First-principles data

single Nb dopant replacing a host atom 4.6 Å under the Ru(10-10) surface
functional: RPBE on rescaled rev-vdW-DF2 geometries
remark: the same calculation in rev-vdW-DF2 missed its lab check on pure metals
energy to replace one ruthenium atom with niobium using the elemental solids as reservoirs: -0.59 eV